Computed values

| compound | symmetry | functional | result |
|---|---|---|---|
| Ti2Ge3Si | Pmma | r2SCAN meta-GGA | calculated band gap 0.0 eV |
| Sc<sub>5</sub>Y | No. 8 | r2SCAN meta-GGA | states at the Fermi level per eV per atom of its element (Y 4d) 0.73; states at the Fermi level per eV per atom of its element (Sc 3d) 0.77 |
| Sr2Pt2Sb | Immm | r2SCAN+rVV10 | unscreened plasma energy of free electrons 3.58 eV; least unscreened plasma energy over polarisations 0.84 eV; lowest plasmon 11.43 eV; sunlight absorbed by an opaque piece 50 %; daylight through a 10 nm film 29 %; width of hyperbolic range 1.14 eV |
| NbO<sub>6</sub>PbU | No. 163 | HSE06 hybrid DFT | calculated least direct gap 3.28 eV |